| Formula | Space group | Case | Method | Remark | Result |
|---|---|---|---|---|---|
| AuMn2Zn | I-4m2, no. 119 | - | GGA-PBEsol | not the ground state | longitudinal speed of sound in a polycrystal 4.172 km/s; transverse speed of sound in a polycrystal 2.100 km/s; elastic Debye temperature 289.1 K |
| K2Tl3InBr6 | C2, no. 5 | - | HSE | - | calculated smallest direct gap 3.292 eV |
| MnFe3Co2Ni2 | C222 | - | PET-OMat-S (machine-learned potential) | - | energy of formation 0.02 eV per atom |
| Ge4C | R3m, no. 160 | - | PET-OMat-S (machine-learned potential) | - | volume 19.0 Å³ per atom |
| CoPSe | P2_13, no. 198 | - | GGA-PBEsol | doubtful | static permittivity 31.0 |
| ordered ZnGe0.5Si0.5N2 | I-42m, no. 121 | - | GGA-PBEsol | - | mean electron mass 0.25 electron masses |
| WPt5 | P-62m, no. 189 | at 6 gigapascals | WC | - | calculated band gap 0.00 eV |
| Sc2InAl3N6 | P-3m1, no. 164 | under biaxial strain of +1.6% in the (0001) plane | GGA-PBEsol | - | calculated band gap 1.14 eV |
| Mg2ZnS2Se | Cmc2_1, no. 36 | - | HSE12 | - | elastic Debye temperature 319.7 K |
| Cd8Se3Te5 | P3m1 | - | HSE | doubtful: it includes the strain energy of another functional's geometry | energy of formation -0.63 eV per atom |
| Cd2Sn2As2BiSb | C2, no. 5 | uniaxial strain ∥ [100]: +1.2% | HSE | - | volume 32.3 Å³ per atom |
| Mg2GaPN4 | Pmn2_1, no. 31 | under biaxial strain of -1.6% in the (001) plane | r²SCAN | - | lowest optical phonon at the zone centre (negative if imaginary) 156.5 cm⁻¹; mean electronic relative permittivity 4.317; long-wavelength refractive index (mean over directions) 2.078 |